DFT results

AM05 gives Ga4PAs3 (R3m, No. 160) (remark: doubtful: it includes the strain energy of another functional's geometry) a ΔH_f of -0.33 eV atom⁻¹.

GGA-PBEsol predicts that a sheet of TlGaTe2 (-1.5% uniaxial strain in its plane, at right angles to a shortest lattice vector) has an average distance from each atom to its closest neighbor of 2.687 Å, a vertical distance between the top and bottom atoms of 5.352 Å, a min. Te–1NN distance of 2.692 Å, a first-shell Te bond distance (max.) of 2.847 Å and a transverse in-plane strain ε_trans of 0.394 %.